First-principles data

According to r2SCAN+rVV10, Fe single atom + V_S(top) + V_S(bottom), nearest pair, in free-standing 1T-PtS2 monolayer (remark: this method missed its lab check; the empty opening is metastable) has an ETS (through-sheet penetration, free atom = 0) of -3.70 eV, a relative energy of the pass-through transition state (zero: Fe atom in its bulk) of 1.18 eV and a ΔETS for passing through the sheet (ref. adatom on pristine sheet) of -1.31 eV.

At the HSE06+rVV10 on r2SCAN+rVV10 geometries level, one Mo atom on free-standing monolayer 1T-TiS2 with two S vacancies, one in each face and as close as they can be (remark: the same calculation in r2SCAN+rVV10 missed its lab check; the empty opening is metastable) shows an ETS (through-sheet penetration, free atom = 0) of -2.79 eV and a ΔETS for passing through the sheet (ref. adatom on pristine sheet) of 1.08 eV.

According to rev-vdW-DF2 on r2SCAN+rVV10 geometries, Ir (single atom) / free-standing pristine 1L 1T-HfS2 (remark: the same calculation in r2SCAN+rVV10 missed its lab check; may not be converged) has an ETS (through-sheet penetration, free atom = 0) of -3.28 eV.

According to r2SCAN+rVV10, one H atom on free-standing monolayer h-BN with a four-atom hole (one N and its three neighbours) whose 6 rim atoms are replaced by O (remark: not checked against measurements; roughly relaxed, and needn't be a minimum or a saddle) has an energy relative to the free atom (held at the neck of the widest channel) of 0.03 eV.

According to rev-vdW-DF2 on r2SCAN+rVV10 geometries, Hf single atom + V_S(top) + V_S(bottom), nearest pair, in free-standing 1T-PtS2 monolayer (remark: the same calculation in r2SCAN+rVV10 missed its lab check; may not be converged; the empty opening is metastable) has an ETS (through-sheet penetration, free atom = 0) of -7.45 eV and a ΔETS for passing through the sheet (ref. adatom on pristine sheet) of -1.93 eV.

According to rev-vdW-DF2 on r2SCAN+rVV10 geometries, one Au adatom on free-standing monolayer 1H-MoS2 carrying a columnar O double substitution of S (remark: the same calculation in r2SCAN+rVV10 missed its lab check) has an ETS (through-sheet penetration, free atom = 0) of 4.75 eV and a ΔETS for passing through the sheet (ref. adatom on pristine sheet) of 5.65 eV.

At the r2SCAN+rVV10 level, one Al atom on free-standing monolayer GaS with one S vacancy in the upper face (remark: this method missed its lab check) shows an ETS (through-sheet penetration, free atom = 0) of -0.22 eV, a relative energy of the pass-through transition state (zero: Al atom in its bulk) of 3.51 eV and a ΔETS for passing through the sheet (ref. adatom on pristine sheet) of 0.58 eV.

According to HSE06-D3(BJ) on r2SCAN+rVV10 geometries, one Se atom on free-standing monolayer h-BN with a divacancy (remark: r2SCAN+rVV10 missed the one such barrier measured; bonds of the sheet break open; partly strain, at r2SCAN+rVV10's lattice constant) has a relative energy ΔE at the permeation TS (vs. free atom) of -5.81 eV and an energy relative to an adatom on the pristine sheet (at the transition state for passing through) of -5.33 eV.

At the HSE06+rVV10 on r2SCAN+rVV10 geometries level, a single Cr adatom on suspended graphene containing a H-passivated divacancy, one H on each of its 4 edge atoms (remark: the same calculation in r2SCAN+rVV10 missed its lab check) shows an ETS (through-sheet penetration, free atom = 0) of 0.16 eV and a ΔETS for passing through the sheet (ref. adatom on pristine sheet) of 0.41 eV.

According to HSE06+rVV10 on r2SCAN+rVV10 geometries, a lone molybdenum (Mo) atom on free-standing pristine monolayer 1H-MoS2, lattice stretched 4% in both in-plane directions (remark: the same calculation in r2SCAN+rVV10 missed its lab check; may not be converged) has an ETS (through-sheet penetration, free atom = 0) of -1.80 eV.

According to rev-vdW-DF2 on r2SCAN+rVV10 geometries, one Sb atom on free-standing monolayer 1H-MoS2 with Re in place of one Mo (remark: the same calculation in r2SCAN+rVV10 missed its lab check; may not be converged) has an ETS (through-sheet penetration, free atom = 0) of 4.74 eV and a ΔETS for passing through the sheet (ref. adatom on pristine sheet) of 5.23 eV.

According to rev-vdW-DF2 on r2SCAN+rVV10 geometries, Bi adatom on a free-standing 1H-WS2 monolayer with two neighbouring V_S2 column vacancies, top and bottom S missing in each (remark: the same calculation in r2SCAN+rVV10 missed its lab check) has an ETS (through-sheet penetration, free atom = 0) of 1.86 eV and a ΔETS for passing through the sheet (ref. adatom on pristine sheet) of 2.19 eV.

At the HSE06+rVV10 on r2SCAN+rVV10 geometries level, one K atom on free-standing monolayer 1T-HfS2 with one S vacancy in the upper face (remark: the same calculation in r2SCAN+rVV10 missed its lab check) shows an ETS (through-sheet penetration, free atom = 0) of 2.04 eV and a ΔETS for passing through the sheet (ref. adatom on pristine sheet) of 4.70 eV.

At the rev-vdW-DF2 on r2SCAN+rVV10 geometries level, individual Ni atom on a free-standing 1H-WSe2 monolayer in which O occupies one Se site of the upper Se plane (remark: the same calculation in r2SCAN+rVV10 missed its lab check) shows an ETS (through-sheet penetration, free atom = 0) of -0.42 eV and a ΔETS for passing through the sheet (ref. adatom on pristine sheet) of 2.36 eV.

According to HSE06+rVV10 on r2SCAN+rVV10 geometries, one Al atom on free-standing monolayer GaSe with one Se vacancy in the upper face (remark: the same calculation in r2SCAN+rVV10 missed its lab check; may not be converged) has an ETS (through-sheet penetration, free atom = 0) of -0.36 eV and a ΔETS for passing through the sheet (ref. adatom on pristine sheet) of 0.49 eV.

According to rev-vdW-DF2 on r2SCAN+rVV10 geometries, Ta adatom on suspended single-layer 1H-MoS2 with a single Nb_Mo substitution (remark: the same calculation in r2SCAN+rVV10 missed its lab check) has an ETS (through-sheet penetration, free atom = 0) of -2.63 eV and a ΔETS for passing through the sheet (ref. adatom on pristine sheet) of 0.53 eV.

At the r2SCAN+rVV10 level, single Ru atom on freestanding pristine monolayer GaS (remark: this method missed its lab check; the highest hop lies on one face, not in the crossing) shows an ETS (through-sheet penetration, free atom = 0) of -1.46 eV and a relative energy of the pass-through transition state (zero: Ru atom in its bulk) of 5.21 eV.

According to HSE06+rVV10 on r2SCAN+rVV10 geometries, single Cu atom on freestanding pristine monolayer GaS (remark: the same calculation in r2SCAN+rVV10 missed its lab check; may not be converged) has an ETS (through-sheet penetration, free atom = 0) of -0.13 eV.

According to RPBE on r2SCAN+rVV10 geometries, a lone Ir atom on a free-standing graphene membrane with a divacancy, 4 of its perimeter carbon atoms being replaced by O (remark: the same calculation in r2SCAN+rVV10 missed its lab check) has an ETS (through-sheet penetration, free atom = 0) of -0.55 eV and a ΔETS for passing through the sheet (ref. adatom on pristine sheet) of 0.10 eV.

At the RPBE on r2SCAN+rVV10 geometries level, Ca (single atom) / free-standing pristine 1L 1T-PtSe2 (remark: the same calculation in r2SCAN+rVV10 missed its lab check; may not be converged) shows an ETS (through-sheet penetration, free atom = 0) of -0.02 eV.

According to HSE06+rVV10 on r2SCAN+rVV10 geometries, isolated Ru atom on free-standing monolayer octahedral (1T) PtSe2 with one Pt site vacant (remark: the same calculation in r2SCAN+rVV10 missed its lab check) has an ETS (through-sheet penetration, free atom = 0) of -2.25 eV and a ΔETS for passing through the sheet (ref. adatom on pristine sheet) of 0.29 eV.

At the HSE06+rVV10 on r2SCAN+rVV10 geometries level, one W atom on free-standing monolayer 1H-MoS2 with two neighbouring S vacancies in the upper face (remark: the same calculation in r2SCAN+rVV10 missed its lab check) shows an ETS (through-sheet penetration, free atom = 0) of -2.77 eV and a ΔETS for passing through the sheet (ref. adatom on pristine sheet) of -0.93 eV.

At the r2SCAN+rVV10 level, Mo single atom + V_Se(top) + V_Se(bottom), nearest pair, in free-standing 1T-PtSe2 monolayer (remark: this method missed its lab check; may not be converged) shows an ETS (through-sheet penetration, free atom = 0) of -3.79 eV, a relative energy of the pass-through transition state (zero: Mo atom in its bulk) of 2.20 eV and a ΔETS for passing through the sheet (ref. adatom on pristine sheet) of -2.18 eV.

According to rev-vdW-DF2 on r2SCAN+rVV10 geometries, Ta single atom + V_Se(top) + V_Se(bottom), nearest pair, in free-standing 1T-PtSe2 monolayer (remark: the same calculation in r2SCAN+rVV10 missed its lab check; may not be converged) has an ETS (through-sheet penetration, free atom = 0) of -7.34 eV.